Simulation summary

compound	symmetry	theory	nearest neighbours (Bi–Cl) [Å]	nearest neighbours (K–Cl) [Å]	nearest neighbours (Cs–Cl) [Å]
monoclinic BiCl₆CsK₂	No. 15	r2SCAN+rVV10	2.68	3.05	3.49